Q: What does scalar-relativistic Hartree-Fock give for a two-atom system of uncharged H and Ca in free space (lowest state found, referenced to the free atoms) (remark: not checked against measurements)?
A: The interaction energy (0.25 Å apart) is 354.0 eV, the interaction energy (0.3 Å apart) is 250.2 eV, the interaction energy (0.35 Å apart) is 180.6 eV, the interaction energy (0.4 Å apart) is 132.3 eV, the interaction energy (0.45 Å apart) is 98.20 eV and the interaction energy (0.5 Å apart) is 73.98 eV.

Task: estimate the r2SCAN+rVV10 result for a free-standing (111) slab of nonpolar orthorhombic (Pbcn) HfO₂ with 5 cation layers (indexing cell: 4.9 × 5.7 × 5.2 Å, surface substitution: O → 2 F, count on each face: 2 per 48 Å² cell) (remark: not checked against measurements).
Answer: mean bond length of O bound to 3 cations (at the surface) 2.09 Å and mean Bader charge of O bound to 3 cations (at the surface) -1.33 e

Task: estimate the LAK on r2SCAN geometries result for a Zn atom (bonded to 4 O at 1.91 to 2.11 Å) in melt-quenched amorphous InGaZnO₄ (quench rate 270 K/ps) (quenched, defect-free, sample ID 4) (remark: such values missed their lab check; a learned potential made the glass).
Answer: quadrupole coupling C_Q of ⁶⁷Zn -25.7 MHz

Q: What does harmonic transition-state theory on rev-vdW-DF2 give for H₂ dissociation (H₂* → 2 H*) on Ru(0001) with 3.9 preadsorbed C₂H₅ per nm² (1.02 nm² of surface per periodic cell) (remark: this method missed its lab check on clean surfaces' barriers; an adsorbed state may be short-lived)?
A: The log10 of the forward rate constant in s⁻¹ (200 °C) is 11.3, the log10 of the forward rate constant in s⁻¹ (300 °C) is 11.7 and the log10 of the forward rate constant in s⁻¹ (400 °C) is 12.0.

Task: estimate the DFT-PBEsol result for the polar orthorhombic Pca2_1 phase of ZrO₂ with 12.5% of its cations replaced by La plane by plane in adjacent planes normal to its a axis and 3.12% of its O sites vacant for charge compensation (fully relaxed Zr₂₈La₄O₆₂ supercell) (remark: a more distorted form of the stress-free polar phase is lower).
Answer: mean static permittivity (at fixed strain) 32.6, static permittivity along the long axis a (at fixed strain) 25.5, static permittivity along b (at fixed strain) 34.8 and static permittivity along the polar axis c (at fixed strain) 37.5

Q: What does DFT-PBEsol give for the band of the Ga-O stretch of OH bonded to Ga (one mode per cell) at the reacting site after the step H2O(g) → OH* + H* (at an adatom and the nearest rest atom (bare Ga and bare Ga)) on clean GaN(0001)-2×2 with Ga adatoms (cell covering 1.0 square nanometres) (remark: the product may have lower forms)?
A: The mean length of the stretching bonds is 1.818 Å.

Q: What does transition-state theory on rev-vdW-DF2//r2SCAN+rVV10 give for the etch step ClF3(g) → ClF2 (near the surface, with no covalent bond to it) + F (on 1 C), where the ClF2 is held as an anion (ClF3 breaking its Cl-F bond) on free sheet of graphene (simulation cell with a 1.30 nm² cross-section parallel to the surface) (remark: not checked against measurements)?
A: The log10 of the rate constant of crossing the barrier in s⁻¹ (from the start of the path, 25 °C) is 9.0, the log10 of the rate constant of crossing the barrier in s⁻¹ (from the start of the path, 250 °C) is 10.7 and the log10 of the rate constant of crossing the barrier in s⁻¹ (from the start of the path, 600 °C) is 11.5.

Task: estimate the PBE0-D3(BJ)//ωB97X-D3(BJ) result for PtCl₂(CO)₂ + HI → PtClI(CO)₂ + HCl (gas-phase protonolysis) (remark: the same calculation in ωB97M-V missed its lab check on activation energies).
Answer: activation enthalpy at 298 K (from separated reactants, singlet path) 36.8 kJ/mol

Task: estimate the HISS result for O vacancy with 2 added F atoms near the amorphous Al₂O₃/amorphous InGaZn₄O₇ interface (0.7 angstroms inside the Al₂O₃ (amorphous) from interface 1) (remark: one site in one model; shallow levels aren't counted).
Answer: stable charge across the gap of amorphous InGaZn4O7 0.00 e

Task: estimate the r2SCAN+rVV10 result for the reaction [C6H5N]H* + MoOF4 → [C6H5N]MoOF3* + HF at a full inhibitor layer of aniline (bound by aniline → C6H6N* + ½ H2; 2.6 per nm²) on clean molybdenum (110) surface (cell footprint 1.54 nm²).
Answer: reacting H-F distance at the transition state 1.01 Å, reacting Mo-N distance at the transition state 2.19 Å, reacting N-H distance at the transition state 1.51 Å and reacting Mo-F distance at the transition state 2.90 Å

Q: What does DFT-r2SCAN give for an In atom (bonded to 5 O; 3.82 Å from the defect) at an O vacancy holding one H (charge -1; as H on metal; the missing O was bonded to 2 In and 2 Zn; nearest metals Zn at 1.8 Å, Zn at 1.9 Å, In at 2.1 Å, In at 2.5 Å and Zn at 3.6 Å) in amorphous In-Ga-Zn oxide (In:Ga:Zn = 4:2:3) (remark: such values missed their lab check, which had only other elements; a learned potential made the glass; it may ionize in a larger cell; metals trap two of the electrons, and in HSE06 such forms are almost never as stable as charge +1)?
A: The quadrupole coupling C_Q of ¹¹⁵In is 221 MHz and the field-gradient asymmetry η is 0.45.

Q: What does DFT-r2SCAN give for ZrC(111) [#225] (16.3 Å slab, with a stepped cut in a cell of 6.66 × 6.66 Å at 60°, for the Zr atom 1.33 Å below the outermost atom) (remark: may depend on the slab's thickness; r2SCAN probably overstates the clean faces' magnetism)?
A: The Bader charge is 1.59 e, the shortest Zr-C distance is 2.214 Å and the atomic magnetic moment is 0.17 μB.

Q: What does DFT-r2SCAN give for interstitial Co in zinc-blende SiGe [F-43m] (an ordered alloy, net spin 2 μB at charge +1 and 3 μB at charge 0) (remark: such barriers missed their lab check, and real ones can be far lower)?
A: The classical capture barrier from the configuration-coordinate curves (electron capture at charge +1) is 0.23 eV and the Marcus capture barrier (electron capture at charge +1) is 0.15 eV.

Task: estimate the rev-vdW-DF2 result for Si-terminated Mo₃Si(110) with one Si atom in the surface plane replaced by Al (remark: this method missed its lab check on pure metals).
Answer: substitution energy (Al taken from solid Al, Si returned to solid Si) 0.54 eV and segregation energy (from the like site 3.2 Å deep, negative if this site is favored) 0.30 eV

Q: What does optB88-vdW//rev-vdW-DF2 give for the bond scission of adsorbed BCl₃ that gives BCl₂* and Cl* on iridium (111) (remark: not checked against measurements)?
A: The reaction energy (each species adsorbed separately) is -0.45 eV.

Task: estimate the r2SCAN+rVV10 result for a gain peak (mostly the symmetric B-H stretch of BH2 bonded to Si) in the infrared difference spectrum (after less before, reacting groups only, field normal to the surface, 20 cm-1 line width) of the step BH3(g) → BH2* + H* (at the two atoms of one dimer (bare Si and bare Si)) on bare Si(001)-2×1 (cell covering 2.4 square nanometres) (remark: not checked against measurements; this method's intensities are noisy on Si and Ge, and weak ones by twofold or more; the product may have lower forms).
Answer: infrared intensity gained (per cell, as that of one line of the same height) 29 km/mol